Crystal	Case	Functional	Remark	Result
slab model of the orthorhombic Pca21 HfO$_{2}$ (010) surface (free-standing, 8 cation layers)	top and bottom surfaces each losing 2 O per 26 Å² cell and gaining 2 F per O lost, polar direction c	r2SCAN+rVV10	not checked against measurements; the k-mesh can miss a band edge	electron affinity E$_{vac}$ − E$_{C}$ (bulk E$_{C}$, avg. of both faces) 2.74 eV
slab model of the orthorhombic Pca21 Hf$_{0.5}$Zr$_{0.5}$O$_{2}$ (111) surface (free-standing, 3 cation layers)	polar axis c, Hf and Zr in alternate planes, in-plane lattice relaxed, with areas as cut, bare	HSE06 on r2SCAN+rVV10 geometries	not checked against measurements; the k-mesh can miss a band edge	electron affinity (EA) based on the bulk conduction band edge, on the face with positive polarisation charge 1.65 eV; bulk-referenced electron affinity (negative polarization face) 2.94 eV